{"formula": "Mg4Zr5", "sg": "P63mc", "xc": "DFT (r2SCAN)", "shear modulus G [GPa]": 23, "elastic modulus (E) [GPa]": 63}
{"formula": "C3 Mo2 W1", "sg": "P4/mmm", "xc": "DFT (r2SCAN)", "shear modulus G [GPa]": 124, "elastic modulus (E) [GPa]": 326}
{"formula": "Cd3 O2 S1", "sg": "Cc", "xc": "DFT (r2SCAN)", "shear modulus G [GPa]": 16, "elastic modulus (E) [GPa]": 45}
{"formula": "Ba6 O2 Sn1 Zn1", "sg": "Amm2", "xc": "DFT (r2SCAN)", "shear modulus G [GPa]": 15, "elastic modulus (E) [GPa]": 37}
{"formula": "Br6 Cu2 Re1", "sg": "P2₁/c", "xc": "r2SCAN+rVV10", "shear modulus G [GPa]": 17, "elastic modulus (E) [GPa]": 44}
{"formula": "Cu10 Li12 Te11", "sg": "C2", "xc": "r2SCAN+rVV10", "shear modulus G [GPa]": 33, "elastic modulus (E) [GPa]": 82}
{"formula": "I1 Li1 O6 Ti1", "sg": "R-3", "xc": "r2SCAN+rVV10", "shear modulus G [GPa]": 21, "elastic modulus (E) [GPa]": 55}
{"formula": "CuC₂NH₂Br", "sg": "P-1", "xc": "r2SCAN+D4", "shear modulus G [GPa]": 6, "elastic modulus (E) [GPa]": 17}